Calculated properties

Within r2SCAN+rVV10, Cl$_2$NTa (C2/m) is found to have a shear modulus of 10 GPa and a Young's modulus of 25 GPa.

Within r2SCAN+rVV10, GeNb$_3$S$_6$ (P6$_3$/mcm) is found to have a shear modulus of 52 GPa and a Young's modulus of 124 GPa.

Within r²SCAN, Ge$_3$NbZr$_4$ (I4/mcm) is found to have a shear modulus of 67 GPa and a Young's modulus of 174 GPa.

Hf$_2$KN$_3$ (I4/mmm) was studied in PBEsol, where its shear modulus equals 62 GPa and its Young's modulus equals 164 GPa.